[DFT-r2SCAN] MgMn₂Cl₆ (space group No. 12), atomically thin sheet, 1L (remark: not the ground state): net magnetization = 1.11 μB per atom
[BLYP] VIrCuGa, film, in (110) orientation,, ~10 Å thick: net magnetization = 0.16 μB per atom